First-principles data

Within DFT (r2SCAN), a (110)-oriented tetragonal SrCa2Al surface [P4/mmm] (8.0 Å film) is found to have a surface energy of 0.51 J/m².

Within PET-OMAD-S (machine-learned potential), a (10-10)-oriented rhombohedral CaCu2Si surface [R-3m] (5.9 Å film) is found to have a surface energy of 1.48 J/m².

Within r2SCAN+SOC, a (110)-oriented orthorhombic MgSn2Sb2 surface [Cmc21] (9.1 Å film) (remark: doubtful: it includes the strain energy of another functional's geometry) is found to have a surface energy of 0.44 J/m².

Within r2SCAN+SOC, a (11-20)-oriented trigonal V3WAl2C2 surface [P3m1] (5.8 Å film) (remark: doubtful: it includes the strain energy of another functional's geometry) is found to have a surface energy of 2.92 J/m².

Within DFT (r2SCAN), a (11-20)-oriented trigonal CrV2MoN4 surface [P3m1] (4.1 Å film) is found to have a surface energy of 2.85 J/m².

Within DFT (r2SCAN), a (100)-oriented tetragonal WCo2Ni surface [I-4m2] (5.3 Å film) (remark: doubtful) is found to have a surface energy of 2.99 J/m².

Within hybrid DFT (HSE06), the (110) surface of V2CrMn [Fm-3m] (6.1 Å film) (remark: doubtful: it includes the strain energy of another functional's geometry) is found to have a surface energy of 3.65 J/m².

a (11-20)-oriented rhombohedral LaPtPdIn surface [R3m] (4.6 Å film) was studied in DFT (r2SCAN), where its surface energy equals 1.07 J/m².

The (010) surface of Hg3STe2 [Imm2] (6.7 Å film) was studied in DFT (LDA) (remark: doubtful: it includes the strain energy of another functional's geometry), where its surface energy equals 0.29 J/m².

a (010)-oriented orthorhombic CoNiGe2 surface [Pmn21] (5.3 Å film) was studied in DFT-PBEsol, where its surface energy equals 2.34 J/m².

Within r2SCAN+D4, a (10-10)-oriented hexagonal CsMgI3 surface [P63/mmc] (14.1 Å film) (remark: doubtful: it includes the strain energy of another functional's geometry) is found to have a surface energy of 0.11 J/m².

a (11-20)-oriented hexagonal LaPtAs surface [P-6m2] (10.8 Å film) was studied in hybrid DFT (HSE06) (remark: doubtful: it includes the strain energy of another functional's geometry), where its surface energy equals 1.22 J/m².

Within DFT (r2SCAN), a (10-10)-oriented hexagonal CrPdAs surface [P-62m] (22.4 Å film) is found to have a surface energy of 1.02 J/m².

The (100) surface of Cs2N3Br [P4/mbm] (9.4 Å film) was studied in hybrid DFT (HSE06), where its surface energy equals 0.14 J/m².

Within r2SCAN+rVV10, a (110)-oriented cubic ScIrCoIn surface [F-43m] (4.4 Å film) is found to have a surface energy of 1.62 J/m².

Within SevenNet-l3i5 (machine-learned potential), the (110) surface of BSi2P [I-42d] (8.8 Å film) is found to have a surface energy of 1.30 J/m².